DFT results

Q: What does transition-state theory on PBEsol with r2SCAN+rVV10's prefactor give for a single platinum adatom on a bare AlN(10-10) surface (remark: the same calculation in r2SCAN+rVV10 missed its lab check on barriers)?
A: The site-to-site jump frequency per path along the second-easiest direction at 25 °C is 6.7e-15 s⁻¹, the site-to-site jump frequency per path along the second-easiest direction at 100 °C is 1.5e-09 s⁻¹, the site-to-site jump frequency per path along the second-easiest direction at 250 °C is 0.0020 s⁻¹ and the site-to-site jump frequency per path along the second-easiest direction at 400 °C is 4.8 s⁻¹.

Task: estimate the harmonic transition-state theory on rev-vdW-DF2 result for H loss from adsorbed SiH4 to give SiH3* and H* on Co/Si-terminated CoSi(100) with 20.5 atoms/nm² of predeposited Co (surface cell area 1.17 nm²) (remark: this method missed its lab check on clean surfaces' barriers; an adsorbed state may be short-lived; the barrier may be too low, as DFT didn't follow the whole path).
Answer: base-10 logarithm of the per-site reverse rate constant in s⁻¹ at 300 °C and unit coverages 3.5

Task: estimate the r2SCAN+rVV10 result for the reaction acetone → C3H5O* + H* (by C-H scission) on Mo (110), bare (1.12 nm² supercell) (remark: this method missed its lab check on barriers; the adsorbed molecule has a nearly broken bond).
Answer: surface reaction barrier starting from the adsorbed state 0.41 eV

Q: What does scalar-relativistic Hartree-Fock give for the Ru–Ru pair (neutral atoms, isolated) (lowest state found, head-on (180° c.m. scattering), c.m. energies) (remark: not checked against measurements)?
A: The minimum approach distance at an energy of 10 eV is 1.623 angstrom, the minimum approach distance at an energy of 30 eV is 1.366 angstrom, the minimum approach distance at an energy of 100 eV is 1.126 angstrom, the minimum approach distance at an energy of 300 eV is 0.909 angstrom, the minimum approach distance at an energy of 1000 eV is 0.687 angstrom and the minimum approach distance at an energy of 3000 eV is 0.488 angstrom.